First-principles data

Q: What does HSE06 give for the (001) surface of BaCaSn (space group Pnma, #62) (film 4.8 angstroms in thickness)?
A: The E_vac − E_VBM is 2.35 eV.

Task: estimate the r²SCAN+rVV10 result for a freestanding sheet of Cl2CoO8 (space group R-3, #148) (2 monolayers).
Answer: E_vac − E_VBM 7.67 eV

Q: What does HISS+SOC give for the (11-20) surface of AsCsZn (space group P-6m2, #187) (film 8.4 angstroms in thickness)?
A: The E_vac − E_VBM is 3.74 eV.

Task: estimate the mTASK result for the (100) surface of HfMg2O4 (space group C2/m, #12) (film 15.8 angstroms in thickness).
Answer: E_vac − E_VBM 6.24 eV

Task: estimate the r²SCAN result for the (010) surface of AsGa4NP2 (space group Cm, #8) (film 5.6 angstroms in thickness).
Answer: E_vac − E_VBM 5.50 eV

Task: estimate the WC result for the (11-20) surface of Al4CdSSb4 (space group R3m, #160) (film 6.5 angstroms in thickness).
Answer: E_vac − E_VBM 4.94 eV

Task: estimate the HISS+SOC result for the (001) surface of AgS4SrTa (space group P21/m, #11) (film 7.7 angstroms in thickness).
Answer: E_vac − E_VBM 6.58 eV

Task: estimate the HSE06 result for the (10-11) surface of SrO (space group P63/mmc) (14.9 Å film).
Answer: E_vac − E_VBM 5.26 eV

Q: What does HISS give for the (110) surface of antifluorite CMg2 (film 15.3 angstroms in thickness)?
A: The E_vac − E_VBM is 4.39 eV.

Q: What does r²SCAN+rVV10 give for the (100) surface of Zr2N2O (space group I4/mmm) (12.0 Å film)?
A: The E_vac − E_VBM is 4.90 eV.

Q: What does HSE06 give for the (010) surface of Fe2HfO6Pb (space group Pmn21, #31) (film 11.1 angstroms in thickness) (remark: not the ground state)?
A: The E_vac − E_VBM is 5.71 eV.

Task: estimate the HSE06+D3 result for a freestanding sheet of AsBrCdHg (space group Pmma, #51) (layer count 1).
Answer: E_vac − E_VBM 6.00 eV